Computed values

Crystal & Symmetry & System & Functional & Remark & Result \\
\hline
Cr1 Ge1 Te3 & - & neutral tellurium vacancy (VTe) in a sheet, 30-atom supercell & hybrid DFT (HSE06) & doubtful & electron affinity 5.14 eV \\
rock-salt strontium selenide & Fm-3m, no. 225 & - & PET-OMAD-S (machine-learned potential) & - & longitudinal speed of sound in a polycrystal 4.045 km/s; transverse speed of sound in a polycrystal 2.396 km/s; elastic Debye temperature 254.9 K \\
MoReS4 & Cm & sheet, 1 layer & optB86b-vdW & - & density of states within about 0.2 eV of the Fermi level 0.506 states/eV per atom \\
Fe5Ni & Cmmm & (010) surface, 7.8 Å film & DFT (PBEsol) & - & work function 4.97 eV \\